[LAK on r²SCAN geometries] amorphous InGaZnO4 of low density (4.75 g/cm³), O vacancy (charge +1; the missing O was bonded to 1 In and 3 Zn; nearest metals In at 2.1 Å, Zn at 2.1 Å, Zn at 2.4 Å, Zn at 3.0 Å and Zn at 3.1 Å) (remark: not checked against measurements; a learned potential made the glass; it may ionize in a larger cell; this form is never the stable one in HSE06): standard deviation of the complete electron paramagnetic resonance line shape from hyperfine coupling to indium, gallium and hydrogen nuclei = 501.4 mT, rms width of the whole ESR spectrum from In, Ga and H hyperfine coupling with the dominant nucleus omitted = 31.9 mT, spin participation number divided by the number of atoms in the cell (N ≈ 170) = 0.046
[DFT-r2SCAN] amorphous Ga2O3, interstitial H (charge 0; as a hydroxyl; nearest metals Ga at 2.1 Å, Ga at 2.5 Å, Ga at 2.6 Å, Ga at 3.0 Å and Ga at 3.0 Å) (remark: not checked against measurements; a learned potential made the glass; it may ionize in a larger cell; this form is never the stable one in HSE06): standard deviation of the complete electron paramagnetic resonance line shape from hyperfine coupling to indium, gallium and hydrogen nuclei = 99.4 mT, rms width of the whole ESR spectrum from In, Ga and H hyperfine coupling with the dominant nucleus omitted = 10.2 mT, spin participation number divided by the number of atoms in the cell (N ≈ 180) = 0.033
[DFT-r2SCAN] amorphous In-Ga mixed oxide with a molar In-to-Ga ratio of 2:1, O vacancy (charge +1; the missing O was bonded to 2 In and 1 Ga; nearest metals In at 1.8 Å, In at 2.1 Å, Ga at 2.6 Å, Ga at 3.2 Å and Ga at 3.4 Å) (remark: not checked against measurements; a learned potential made the glass; this form is never the stable one in HSE06): standard deviation of the complete electron paramagnetic resonance line shape from hyperfine coupling to indium, gallium and hydrogen nuclei = 429.1 mT, rms width of the whole ESR spectrum from In, Ga and H hyperfine coupling with the dominant nucleus omitted = 49.1 mT, spin participation number divided by the number of atoms in the cell (N ≈ 180) = 0.037
[HSE06 on r²SCAN geometries] amorphous Ga-Zn mixed oxide with a molar Ga-to-Zn ratio of 1:5, interstitial H (charge 0; as H on metal; nearest metals Zn at 1.6 Å, Zn at 1.7 Å, Zn at 2.6 Å, Zn at 2.7 Å and Ga at 3.3 Å) (remark: not checked against measurements; a learned potential made the glass; the structure isn't a minimum in HSE06; this form is never the stable one in HSE06): standard deviation of the complete electron paramagnetic resonance line shape from hyperfine coupling to indium, gallium and hydrogen nuclei = 9.1 mT, rms width of the whole ESR spectrum from In, Ga and H hyperfine coupling with the dominant nucleus omitted = 1.3 mT, spin participation number divided by the number of atoms in the cell (N ≈ 150) = 0.075
[LAK on r²SCAN geometries] amorphous Ga-Zn mixed oxide with a molar Ga-to-Zn ratio of 5:1, O vacancy holding one H (charge 0; as H on metal; the missing O was bonded to 3 Ga and 1 Zn; nearest metals Ga at 1.6 Å, Ga at 1.9 Å, Ga at 2.3 Å, Zn at 2.7 Å and Ga at 3.4 Å) (remark: not checked against measurements; a learned potential made the glass; this form is never the stable one in HSE06): standard deviation of the complete electron paramagnetic resonance line shape from hyperfine coupling to indium, gallium and hydrogen nuclei = 91.9 mT, rms width of the whole ESR spectrum from In, Ga and H hyperfine coupling with the dominant nucleus omitted = 26.8 mT, spin participation number divided by the number of atoms in the cell (N ≈ 170) = 0.038
[HSE06 on r²SCAN geometries] amorphous In-Ga-Zn oxide (In:Ga:Zn = 2:1:1), O vacancy (charge +1; the missing O was bonded to 3 In and 1 Zn; nearest metals In at 2.1 Å, Zn at 2.2 Å, In at 2.3 Å, In at 2.5 Å and Ga at 3.3 Å) (remark: not checked against measurements; a learned potential made the glass; it may ionize in a larger cell; this form is never the stable one in HSE06): standard deviation of the complete electron paramagnetic resonance line shape from hyperfine coupling to indium, gallium and hydrogen nuclei = 228.5 mT, rms width of the whole ESR spectrum from In, Ga and H hyperfine coupling with the dominant nucleus omitted = 148.6 mT, spin participation number divided by the number of atoms in the cell (N ≈ 170) = 0.092
[DFT-r2SCAN] amorphous phase of In-Ga-Zn-O with 4:2:3 cation stoichiometry, O vacancy (charge +1; the missing O was bonded to 1 In, 1 Ga and 1 Zn; nearest metals Ga at 1.7 Å, Zn at 1.9 Å, In at 2.1 Å, In at 3.2 Å and Ga at 3.3 Å) (remark: not checked against measurements; a learned potential made the glass; this form is never the stable one in HSE06): standard deviation of the complete electron paramagnetic resonance line shape from hyperfine coupling to indium, gallium and hydrogen nuclei = 88.5 mT, rms width of the whole ESR spectrum from In, Ga and H hyperfine coupling with the dominant nucleus omitted = 10.2 mT, spin participation number divided by the number of atoms in the cell (N ≈ 170) = 0.040
[LAK on r²SCAN geometries] amorphous phase of In-Ga-Zn-O with 1:3:6 cation stoichiometry, O vacancy holding one H (charge 0; as H on metal; the missing O was bonded to 4 Zn; nearest metals Zn at 2.0 Å, Zn at 2.0 Å, Zn at 2.0 Å, Zn at 2.2 Å and Zn at 3.2 Å) (remark: not checked against measurements; a learned potential made the glass; it may ionize in a larger cell; this form is never the stable one in HSE06): standard deviation of the complete electron paramagnetic resonance line shape from hyperfine coupling to indium, gallium and hydrogen nuclei = 2.8 mT, rms width of the whole ESR spectrum from In, Ga and H hyperfine coupling with the dominant nucleus omitted = 2.0 mT, spin participation number divided by the number of atoms in the cell (N ≈ 150) = 0.048
[DFT-r2SCAN] amorphous phase of In-Ga-Zn-O with 5:1:3 cation stoichiometry, O vacancy (charge +1; the missing O was bonded to 1 Ga and 2 Zn; nearest metals Ga at 1.8 Å, Zn at 2.0 Å, Zn at 2.2 Å, In at 2.9 Å and Ga at 3.4 Å) (remark: not checked against measurements; a learned potential made the glass; this form is never the stable one in HSE06): standard deviation of the complete electron paramagnetic resonance line shape from hyperfine coupling to indium, gallium and hydrogen nuclei = 37.2 mT, rms width of the whole ESR spectrum from In, Ga and H hyperfine coupling with the dominant nucleus omitted = 8.8 mT, spin participation number divided by the number of atoms in the cell (N ≈ 170) = 0.066
[DFT-r2SCAN] amorphous In-Ga-Zn oxide (In:Ga:Zn = 1:4:1), interstitial H (charge 0; as H on metal; nearest metals Zn at 2.0 Å, Ga at 2.1 Å, Ga at 2.6 Å, Ga at 2.9 Å and Ga at 3.2 Å) (remark: not checked against measurements; a learned potential made the glass; this form is never the stable one in HSE06): standard deviation of the complete electron paramagnetic resonance line shape from hyperfine coupling to indium, gallium and hydrogen nuclei = 20.8 mT, rms width of the whole ESR spectrum from In, Ga and H hyperfine coupling with the dominant nucleus omitted = 4.2 mT, spin participation number divided by the number of atoms in the cell (N ≈ 170) = 0.024
[DFT-r2SCAN] amorphous In-Ga mixed oxide with a molar In-to-Ga ratio of 1:2, O vacancy (charge +1; the missing O was bonded to 1 In and 2 Ga; nearest metals Ga at 1.7 Å, In at 2.1 Å, Ga at 2.5 Å, In at 3.1 Å and Ga at 3.6 Å) (remark: not checked against measurements; a learned potential made the glass; this form is never the stable one in HSE06): standard deviation of the complete electron paramagnetic resonance line shape from hyperfine coupling to indium, gallium and hydrogen nuclei = 153.0 mT, rms width of the whole ESR spectrum from In, Ga and H hyperfine coupling with the dominant nucleus omitted = 56.9 mT, spin participation number divided by the number of atoms in the cell (N ≈ 180) = 0.044
[HSE06 on r²SCAN geometries] amorphous phase of In-Ga-Zn-O with 1:3:2 cation stoichiometry, O vacancy holding one H (charge 0; with one electron trapped on metals) (remark: not checked against measurements; a learned potential made the glass; such forms are almost never the stable ones; some sites may ionize in a larger cell): SD of the complete ESR hyperfine pattern from In, Ga and H (18-site average) = 144.8 mT, total In, Ga and H hyperfine broadening of the ESR signal (1σ), lowest of 18 sites = 50.6 mT, total In, Ga and H hyperfine broadening of the ESR signal (1σ), highest of 18 sites = 492.1 mT, 1σ spread over 18 sites in the rms width of the full EPR spectrum due to In, Ga and H hyperfine splittings = 110.4 mT
[DFT-r2SCAN] amorphous In-Ga mixed oxide with a molar In-to-Ga ratio of 1:5, interstitial H (charge 0; as unbonded H; nearest metals Ga at 2.2 Å, Ga at 2.9 Å, Ga at 3.0 Å, Ga at 3.1 Å and Ga at 3.1 Å) (remark: not checked against measurements; a learned potential made the glass; this form is never the stable one in HSE06): standard deviation of the complete electron paramagnetic resonance line shape from hyperfine coupling to indium, gallium and hydrogen nuclei = 22.7 mT, rms width of the whole ESR spectrum from In, Ga and H hyperfine coupling with the dominant nucleus omitted = 4.9 mT, spin participation number divided by the number of atoms in the cell (N ≈ 180) = 0.016
[LAK on r²SCAN geometries] amorphous Ga-Zn mixed oxide with a molar Ga-to-Zn ratio of 1:1, O vacancy (charge +1; the missing O was bonded to 1 Ga and 2 Zn; nearest metals Zn at 1.6 Å, Zn at 2.0 Å, Ga at 2.8 Å, Ga at 3.2 Å and Ga at 3.4 Å) (remark: not checked against measurements; a learned potential made the glass; this form is never the stable one in HSE06): standard deviation of the complete electron paramagnetic resonance line shape from hyperfine coupling to indium, gallium and hydrogen nuclei = 3.2 mT, rms width of the whole ESR spectrum from In, Ga and H hyperfine coupling with the dominant nucleus omitted = 2.7 mT, spin participation number divided by the number of atoms in the cell (N ≈ 160) = 0.037
[HSE06 on r²SCAN geometries] amorphous phase of In-Ga-Zn-O with 1:1:2 cation stoichiometry, O vacancy (charge +1; the missing O was bonded to 1 In and 3 Zn; nearest metals Zn at 1.9 Å, In at 1.9 Å, Zn at 2.3 Å, Zn at 2.5 Å and Zn at 3.5 Å) (remark: not checked against measurements; a learned potential made the glass; this form is never the stable one in HSE06): standard deviation of the complete electron paramagnetic resonance line shape from hyperfine coupling to indium, gallium and hydrogen nuclei = 371.6 mT, rms width of the whole ESR spectrum from In, Ga and H hyperfine coupling with the dominant nucleus omitted = 4.5 mT, spin participation number divided by the number of atoms in the cell (N ≈ 160) = 0.041
[HSE06 on r²SCAN geometries] amorphous In-Zn mixed oxide with a molar In-to-Zn ratio of 1:2, O vacancy (charge +1; the missing O was bonded to 2 In and 2 Zn; nearest metals In at 1.8 Å, Zn at 2.0 Å, In at 2.6 Å, Zn at 3.0 Å and Zn at 3.0 Å) (remark: not checked against measurements; a learned potential made the glass; this form is never the stable one in HSE06): standard deviation of the complete electron paramagnetic resonance line shape from hyperfine coupling to indium, gallium and hydrogen nuclei = 303.6 mT, rms width of the whole ESR spectrum from In, Ga and H hyperfine coupling with the dominant nucleus omitted = 4.6 mT, spin participation number divided by the number of atoms in the cell (N ≈ 160) = 0.048